Compound	Symmetry	Case	Method	Remark	Result
aqueous Ge–H oxidation of Ge, modeled by the cluster Ge(GeH₃)₂(OH)-H, with HO₂⁻ as the oxidizing agent	-	3 further explicit waters, etchant at 1 mol/L, one-step oxidation	ωB97M-V/C-PCM//B3LYP-D4	this method missed its lab check; the change with temperature is unreliable; probably too high, as this functional overestimates saddles with a long O-O bond; ωB97M-V's barriers for Ge and SiGe are far above those from measured etch rates	common logarithm of the transition-state theory (TST) rate per bond per second in 1 molar etchant at 80 °C -4.7
HCl adsorbed on (110)-oriented, Al/Rh-terminated RhAl after prior adsorption of 7.9 P atoms per nm²	-	1.01 nm² cell	rev-vdW-DF2	this method missed its lab check on clean surfaces; the layer has a lower arrangement that the search missed; the search may have missed a lower arrangement of the layer	E_ads (negative if bound) -0.39 eV
amorphous GeS₂ network	-	one CH4 molecule	r²SCAN+rVV10	not checked against measurements; a learned potential made the glass	dissolution energy at the most favourable site (referenced to the free gas, negative for binding, 5-cell median) -0.29 eV; median of the minimum-energy-site solution energies of 5 cells (ZPVE included, free gas as reference, negative means bound) -0.25 eV
polar Pca2₁ ZrO₂ containing Nd on 6.25% of cation sites together with compensating O-site vacancies on 1.56% of O sites	-	clamped to the polar phase's (001) plane at 0% biaxial strain, in its own lowest orientation, one quasi-random Zr30Nd2O63 cell	r²SCAN+rVV10	-	cell volume per cation 34.47 Å^3; mean in-plane stress (tensile positive) 0.0 GPa
amorphous Ga-Zn oxide (Ga:Zn = 2:1)	-	Ga atom (bonded to 4 O at 1.81 to 1.94 Å) (the higher in coupling of 2 such), defect-free, quenched sample 7	HSE06 on r²SCAN geometries	such values missed their lab check; a learned potential made the glass	nuclear quadrupole coupling constant C_Q of ⁷¹Ga 22.0 MHz
bare WC(0001), ending in W	-	ordered monolayer of the thiol C8H18S (R-SH → RS* + ½ H2, R = octyl), 4.55 molecules per nm², 1 per cell	rev-vdW-DF2	this kind of calculation missed its lab check; such changes were mostly too negative	coating-induced work function change -2.27 eV
W(110), with half a layer of O in threefold hollows (2×1), after adsorbing 21.2 F per nm²	-	reaction HF(g) → F(surface) + 1/2 H2(g), 1.13 nm² cell	r²SCAN+rVV10	this method missed its lab check; a rebuilt layer, which a real surface needn't reach	avg. reaction energy, zero to current coverage -0.66 eV
amorphous Zn2SiO4	-	reaction Si-O + NH3 → Si-NH2 + H-O of one molecule with one Si-O bond, at one 1.64 Å bond picked as typical, with the attacked Si bonded to 4 O, and the leaving O to 1 Si and 2 Zn at angles of 121° and 125° to the bond	r²SCAN+rVV10	a learned potential made the glass; other bonds change too; the highest of 2 saddles; rough, as the saddle's unstable mode wasn't resolved; a higher saddle may lie on the way	zero-point energy correction to the transition-state energy relative to the free gas and the empty glass 0.07 eV
AsGa(111) slab	F4̄3m, No. 216	19.6 Å slab, with a stepped cut in a cell of 8.02 × 8.02 Å at 60°, on one of the slab's two faces, for the As atom 1.26 Å below the outermost atom	r²SCAN	may depend on the slab's thickness	Bader effective charge Q -0.74 e; minimum As-Ga distance 2.484 Å
diamond cubic Si	-	Coᵢ-Zn_{Si} associate, charge -1, spin 1, about C3v symmetry, nucleus: Si with 3 Si at 2.34 Å, 1 Zn at 2.43 Å and 1 Co at 2.65 Å, 2.65 Å from the atom with the most spin, mean of 3 alike	PBEsol on HSE06 geometries	-	site spin magnetisation (Voronoi-cell integration) 0.071 electrons
aqueous conversion of [Au(C2HO4)(H2O)3]²⁺ (square planar, singlet, ligand bound by 1 carboxyl O, protonated at carboxyl O) to [Au(C2H2O4)(OH)(H2O)2]²⁺ (square planar, singlet, ligand bound by 1 carboxyl O, protonated at carboxyl O ×2)	-	balanced by liquid water; ligand, in any protonation state: oxalate	LC-ωPBE-D3(BJ)/SMD//B3LYP-D4 with no outer waters	not checked against measurements	standard Gibbs free energy change at 25 °C 3.0 kJ/mol
Ta₃₆Ti₂₄N₄₀ with an amorphous structure	-	melt-quenched	PBEsol	one sample is partly crystalline; a learned potential made the glass	shortest Ti–Ti distance 2.57 Å; minimum Ti–Ta interatomic distance 2.56 Å; minimum Ti–N interatomic distance 1.88 Å; shortest Ta–Ta distance 2.59 Å; minimum Ta–N interatomic distance 1.96 Å; shortest N–N distance 2.45 Å